crystal	symmetry	case	method	remark	result
Sc4AuGa3	P4/mmm	-	PBEsol	-	energy of formation -0.69 eV per atom
ordered Cd0.875Zn0.125S	Imm2, no. 44	neutral Cd monovacancy (V_Cd) (site 4 of 4), pure-element reservoirs, 32-atom supercell	MACE-MPA-0 (machine-learned potential)	-	defect formation energy 2.16 eV
wolframite-type GaO4Ta	-	Li substitutional on Ga (Li_Ga), 1 in every 4 substituted	PBEsol	-	net spin moment of the cell 2 μB; largest spin moment on one atom 0.207 μB
Ga2In4LaPd	P4/mmm, no. 123	Cd substitutional on In (Cd_In), 1 in every 16 substituted	PBEsol	-	density of states within about 0.4 eV of the Fermi level 0.310 states/eV per atom
Cl3FRb2V	Immm, no. 71	(100) surface, t_film = 6.3 Å	PBEsol	not the ground state	largest spin moment on one atom 2.261 μB
InLuN5Sc2Y	C2, no. 5	-	HSE06	-	volume 12.7 Å³ per atom
Nb2Ta6Ti	P-3m1, no. 164	(10-10) surface, t_film = 8.0 Å	r2SCAN	-	calculated band gap 0.00 eV
BCo	I41/amd, no. 141	-	PBEsol	-	density of states within about 0.4 eV of the Fermi level 0.720 states/eV per atom